compound & space group & case & theory & remark & result \\
\hline
monoclinic hafnium dioxide & - & vacancy–Sc defect pair (VO–ScHf), O sublattice position coordinated by 4 Hf atoms, mean separation 2.20 Å, total spin magnetization 1 μB (charge state 0), 0 μB (charge state -1), metastable state of the 0 defect & HISS & such barriers missed their lab check, and real ones can be far lower & classical electron capture barrier at charge 0 from the configuration coordinate diagram 0.20 eV; Marcus-theory energy barrier to electron capture, initial charge 0 0.18 eV \\
beta-trisilicon tetranitride & - & H–H defect pair (H_i–H_i), total magnetization (μB): 1 for q = -1, 0 for q = -2, metastable minimum for q = -2 & HSE & one charge is never the lowest (negative U); the pair isn't bound at some charges; such barriers missed their lab check, and real ones can be far lower & classical electron capture barrier at charge -1 from the configuration coordinate diagram 0.29 eV \\
monoclinic ZrO2 & P21/c & interstitial Zr, net spin 1 μB at charge +3 and 0 μB at charge +2 & r²SCAN & the host also self-traps holes; such barriers missed their lab check, and real ones can be far lower & Eb,p (classical, CC diagram, q = +2 before capture) 1.65 eV; non-radiative hole-capture barrier by Marcus theory, starting from charge state +2 1.68 eV \\
elemental silicon-I & - & Si–B defect pair (Si_i–B_Si), net magnetization 0 μB (q = +1), 1 μB (q = 0) & DD-r²SCAN & one charge is never the lowest (negative U); the carrier changes its orbital on the way; from an extrapolated curve; such barriers missed their lab check, and real ones can be far lower & classical electron capture barrier at charge +1 from the configuration coordinate diagram 0.12 eV; Marcus-theory energy barrier to electron capture, initial charge +1 0.07 eV; non-radiative hole-capture barrier by Marcus theory, starting from charge state 0 0.02 eV \\
beta-gallia & C2/m, no. 12 & vacancy–Zr defect pair (VGa–ZrGa), on Ga bonded to 4 O at 1.84 Å on average and Ga bonded to 4 O at 1.84 Å on average, magnetization 2 μB per cell at charge 0 and 1 μB per cell at charge -1 & HSE & it has rearranged away from the named sites; one charge is never the lowest (negative U); the carrier changes its orbital on the way; the host also self-traps holes; from an extrapolated curve; such barriers missed their lab check, and real ones can be far lower & Eb,p (classical, CC diagram, q = -1 before capture) 0.09 eV \\
ZB gallium monoarsenide & - & Ta-on-Ga substitution (TaGa), net magnetization 1 μB (q = +1), 2 μB (q = 0) & r²SCAN & such barriers missed their lab check, and real ones can be far lower & classical electron capture barrier at charge +1 from the configuration coordinate diagram 0.76 eV; Marcus-theory energy barrier to electron capture, initial charge +1 0.76 eV; non-radiative hole-capture barrier by Marcus theory, starting from charge state 0 0.24 eV \\
sapphire (aluminium oxide) & - & H–F defect pair (H_i–F_O), total magnetization (μB): 1 for q = +3, 0 for q = +2, metastable minimum for q = +3 & HSE & the pair isn't bound at some charges; such barriers missed their lab check, and real ones can be far lower & Eb,p (classical, CC diagram, q = +2 before capture) 0.30 eV \\
4H-carborundum & - & O–Si defect pair (O_i–Si_C), at a hexagonal (h) C lattice site, total spin moment 1 μB in the -1 charge state and 0 μB in the -2 charge state & DD-r²SCAN & one charge is never the lowest (negative U); such barriers missed their lab check, and real ones can be far lower & classical electron capture barrier at charge -1 from the configuration coordinate diagram 0.03 eV; Marcus-theory energy barrier to electron capture, initial charge -1 0.02 eV; non-radiative hole-capture barrier by Marcus theory, starting from charge state -2 0.96 eV \\
rutile titanium(IV) oxide & - & Pt-on-Ti substitution (PtTi), net magnetization 1 μB (q = +1), 0 μB (q = 0) & HISS & the carrier changes its orbital on the way; depends on the cell's size; the host also self-traps holes; from an extrapolated curve; such barriers missed their lab check, and real ones can be far lower & Eb,p (classical, CC diagram, q = 0 before capture) 0.00 eV \\
wurtzite zinc monoxide & P6_3mc, no. 186 & vacancy–In defect pair (VO–InZn), net magnetization 1 μB (q = +2), 0 μB (q = +1) & DD-r²SCAN & one charge is never the lowest (negative U); the pair isn't bound at some charges; from an extrapolated curve; such barriers missed their lab check, and real ones can be far lower & Eb,p (classical, CC diagram, q = +1 before capture) 0.00 eV \\